* free-standing (100) slab of polar orthorhombic (Pca21) ZrO2 with 6 cation layers, polar axis c, at -3% biaxial strain, bare: PBEsol on r2SCAN+rVV10 geometries (remark: not checked against measurements) surface energy γ (mean of both faces, relative to the equally strained crystal) 1.52 J/m2, relative energy (unstrained monoclinic P21/c bulk taken as zero) 496.3 meV per cation, total energy of the uncleaved crystal at matching strain relative to that of undeformed monoclinic bulk (space group P21/c) 113.2 meV per cation, absolute difference in E_vac between the top and bottom surfaces 0.00 eV
* barium-doped ZrO2, antipolar orthorhombic phase (Pbca), 9.38% of cation sites doped, 4.69% of oxygen sites vacant as compensation, stress-free, one quasi-random Zr29Ba3O61 cell: HSE06 on r2SCAN+rVV10 geometries (remark: not checked against measurements) calculated bandgap energy (counting any defect levels) 5.03 eV
* zinc-blende AlAs [F-43m], Si on As's site, charge -1, no free-carrier scattering: r2SCAN + T-matrix and Boltzmann transport (remark: this method missed its lab check on dopants that give free carriers; the defect's scattering is probably a little low) defect concentration for a 10% reduction in lattice thermal conductivity at 300 K 1.4e+19 cm^-3, defect concentration for a 50% reduction in lattice thermal conductivity at 300 K 2.2e+20 cm^-3
* gaseous LaMe3, name: trimethyllanthanum: ωB97M-V//ωB97X-D3(BJ) La 6s character of the excess-electron orbital in the relaxed anion 42 %, La 5d character of the excess-electron orbital in the relaxed anion 26 %, residual weight of the relaxed anion's extra-electron orbital after projecting out the occupied free-atom shells 28 %, RMS orbital radius of the additional electron in the relaxed negative ion 3.1 Å
* the gas-phase oxidative addition Rh(C2H4)2(acac) + NH3 → RhH(C2H4)2(acac)(NH2), acac: acetylacetonate: PBE0-D3(BJ)//ωB97X-D3(BJ) (remark: the same calculation in ωB97M-V missed its lab check on activation energies) activation enthalpy at 298 K relative to the separated reactants on the singlet surface 157.3 kJ/mol
* glassy InGaZnO4, O atom (of a hydroxyl; neighbours Zn at 1.93 Å (which has 4 O), In at 2.13 Å (6 O), Zn at 2.17 Å (5 O); H at 0.979 Å; 0.98 Å from the defect) at interstitial H (charge +1; as a hydroxyl; nearest metals Zn at 2.2 Å, Zn at 2.4 Å, In at 2.5 Å, Ga at 2.7 Å and Ga at 2.8 Å): r2SCAN with a full core hole (remark: such values missed their lab check; a learned potential made the glass) O K-edge onset energy relative to that of the same atom in the defect-free cell 1.49 eV, change in oxygen K-edge X-ray absorption centroid energy from that of the same atom without the defect 0.80 eV
* amorphous TiO2 with 4.1×10¹⁴ OH/cm², reaction O-H* + SiMe2(NMe2)2 → O-SiMe2(NMe2)* + HNMe2 (SiMe2(NMe2)2 = bis(dimethylamino)dimethylsilane), 1.46 nm² cell, gas at 10 Pa: transition-state theory on optB88-vdW//r2SCAN+rVV10 (remark: r2SCAN+rVV10 missed its lab check on sticking probabilities; one patch of a glass that a learned potential made; the saddle may be that of another motion) Arrhenius activation energy of the surface reaction starting from the adsorbed state at 250 °C 0.36 eV, log10 of the surface reaction rate constant relative to the adsorbed state, k in s⁻¹, T = 250 °C 7.9, log10 k_r (reverse reaction, k_r in s⁻¹) at 250 °C -1.6, lg of the reactive collision probability at the surface at 250 °C -0.8
* clean ruthenium (0001) surface, reaction C4H7O* + H2O → butanal + OH* at a full inhibitor layer of butanal (bound by butanal → C4H7O* + ½ H2; 3.8 per nm²), 1.57 nm² cell, gas at 10 Pa: transition-state theory on optB88-vdW//r2SCAN+rVV10 (remark: r2SCAN+rVV10 missed its lab check on layers' densities and losses; includes a rearrangement of the surface) Arrhenius activation energy of the surface reaction starting from the adsorbed state at 250 °C 0.43 eV, log10 of the surface reaction rate constant relative to the adsorbed state, k in s⁻¹, T = 250 °C 8.5
* single gas-phase pair of neutral S and Kr atoms, lowest electronic state found, relative to the separate atoms: scalar-relativistic PBE0 (remark: not checked against measurements) pair interaction energy at an interatomic distance of 0.2 Å 10709.8 eV, pair interaction energy at an interatomic distance of 0.25 Å 6578.6 eV, pair interaction energy at an interatomic distance of 0.3 Å 4276.3 eV, pair interaction energy at an interatomic distance of 0.35 Å 2935.1 eV, pair interaction energy at an interatomic distance of 0.4 Å 2111.9 eV, pair interaction energy at an interatomic distance of 0.45 Å 1563.6 eV
* AlH3(NMe3) adsorbed on bare Cu(111), coverage 1.14 per nm², reacted: split into AlC3H11N (on Cu) and H (on Cu), 1 Al-H bond opened: rev-vdW-DF2 (remark: the same calculation in r2SCAN+rVV10 missed its lab check; other products may be lower) reactive adsorption energy relative to the gas-phase molecule (negative = exothermic) -1.55 eV
* glassy In2O3, O atom (neighbours In at 2.07 Å (which has 4 O), In at 2.11 Å (5 O), In at 2.17 Å (6 O); 2.59 Å from the defect) at an O vacancy holding one H (charge +1; as H on metal; the missing O was bonded to 3 In; nearest metals In at 1.9 Å, In at 2.3 Å, In at 2.4 Å, In at 3.4 Å and In at 4.0 Å): HSE06 on r2SCAN geometries (remark: such values missed their lab check; a learned potential made the glass) ¹⁷O quadrupolar coupling constant C_Q 6.27 MHz, EFG asymmetry parameter η 0.58
* amorphous HfO2 with 6.7×10¹⁴ OH/cm², reaction APTES → Si(OEt)2(C3H8N)* + OEt* (with further changes of bonds; APTES = (3-aminopropyl)triethoxysilane), 1.19 nm² cell, gas at 10 Pa: transition-state theory on ωB97M-V//r2SCAN+rVV10 (remark: r2SCAN+rVV10 missed its lab check on sticking probabilities; a lower path may exist; one patch of a glass that a learned potential made; other bonds change too; the product can fall back, so it assumes a further step that takes 1 s) log10(r_net / s⁻¹) per site at 150 °C, competing reactions neglected 1.1, log10(r_net / s⁻¹) per site at 250 °C, competing reactions neglected 2.9, log10(r_net / s⁻¹) per site at 350 °C, competing reactions neglected 2.9, log10(r_net / s⁻¹) per site at 450 °C, competing reactions neglected 0.4
* β-Si3N4 [P63/m, hexagonal], 300 K, relaxation-time approximation: r2SCAN + Boltzmann transport (3- and 4-phonon and isotope scattering) (remark: this method makes the pure crystal's conductivity far too high) frequency below which phonons contribute 10% of κ_L 1.8 THz, frequency below which phonons contribute 50% of κ_L 5.0 THz, frequency below which phonons contribute 90% of κ_L 11 THz
* Mo(110) (bare) against a-Si3N4 terminated by NH2 at 4.3 per nm² and NH at 4.3 per nm², initial uptake of tricarbonyl(cycloheptatriene)molybdenum after the inhibitor pyridine (100 Pa; a layer with a one-molecule gap in each cell wherever it stays), precursor at 10 Pa: transition-state theory on optB88-vdW//r2SCAN+rVV10 (no better than guessing on published processes) (remark: r2SCAN+rVV10 missed its lab check on sticking probabilities; first steps on ideal surfaces, not a film's selectivity; one patch of a glass that a learned potential made; the slab has a lower form; this approach missed its lab check on selectivity; uptake on Mo(110) is rough) log10 of the ratio of the uptake rate on Mo(110) to that on Si3N4 at 150 °C -3.8, log10 of the ratio of the uptake rate on Mo(110) to that on Si3N4 at 250 °C -3.4, log10 of the ratio of the uptake rate on Mo(110) to that on Si3N4 at 350 °C -3.1
* SbF3(cr), molecular crystal, space group Ama2, 2 formula units per primitive cell: r2SCAN-D4//rev-vdW-DF2 (remark: the same calculation in rev-vdW-DF2 missed its lab check on differences between like compounds; the crystal's bond lengths may be wrong, to judge by measurements) E_sub (no ZPE or thermal corrections) 116.0 kJ/mol, Δ_subH at 298 K 112.5 kJ/mol, static sublimation energy (D4 dispersion term only) 20.8 kJ/mol
* SiH2Cl2(ads) → SiH2Cl(ads) + Cl(ads) on the Co(0001) surface: harmonic transition-state theory on rev-vdW-DF2 (remark: this method missed its lab check on barriers; it probably has a faster way to split; only an estimate, as no saddle converged; a reactant or product has no intact minimum) log10 of the reverse rate constant in s⁻¹ at 300 °C, per site at unit coverages -6.1
* alpha-quartz SiO2, B replacing Si (BSi), charge -1, C2 symmetry: PBEsol at r2SCAN's lattice interatomic distance d_B–O from the defect B, averaged over 4 adjacent O atoms 1.474 Å
* single Cu adatom on Mo(110) with 0.25 ML Sb substituted into the top layer: RPBE (remark: the same calculation in r2SCAN+rVV10 missed its lab check on metal adatoms; the added element's arrangement is assumed) E_ad, free-atom reference (negative for exothermic adsorption) -2.472 eV
* Al atom inserted into amorphous WO3, Fermi level at mid-gap: DD-PBE0 on r2SCAN geometries (remark: not checked against measurements; a learned potential made the glass) charge state with the lowest formation energy 3 e
* gas-phase dissociation Ru(Me-amd)2(CO)2 → Ru(Me-amd)2(CO) + CO, Me-amd: N,N'-dimethylacetamidinato: r2SCAN-D4//ωB97X-D3(BJ) (remark: not checked against measurements) dissociation energy at 0 K 2.06 eV
* gaseous Ni(CO)(CNMe), name: carbonyl(methyl isocyanide)nickel: ωB97M-V//ωB97X-D3(BJ) (remark: not checked against measurements; unsure, as CCSD(T) disagrees; the double hybrid and the other functionals disagree) IE_v 6.35 eV, adiabatic ionization energy 6.12 eV
* gas-phase reaction CH2CHOH → CH2CO + H2: PBE0-D3(BJ) (remark: the same calculation in ωB97M-V missed its lab check on main-group barriers) Eyring activation enthalpy at 298 K (single step) 337.3 kJ/mol, one-step entropy of activation (298 K, 1 bar) 1 J/(mol K)
* CH3C(N)NC* on Ir(111): optB88-vdW//rev-vdW-DF2 (remark: the same calculation in rev-vdW-DF2 missed its lab check) formation energy referenced to gas-phase CH4, NH3 and H2 3.96 eV
* the reaction CCCCC* → CCCC* + C* on Al-terminated Al3Ti(110): RPBE//rev-vdW-DF2 activation barrier relative to the adsorbed reactant 1.22 eV